Task: estimate the AK13 result for CuAu-ordered copper indium diselenide (+3% (001) biaxial strain).
Answer: calculated energy gap 0.29 eV
In the lab, unstrained CuInSe2 (phase not stated) shows a band gap of 1.04 eV (bulk material).

Task: estimate the PBEsol result for trigonal Rb<sub>2</sub>SrO<sub>2</sub> (#164) (remark: doubtful: the gap is so narrow that the bands may be inverted).
Answer: hole effective mass m<sub>h</sub>* harmonically averaged over directions 0.535 m0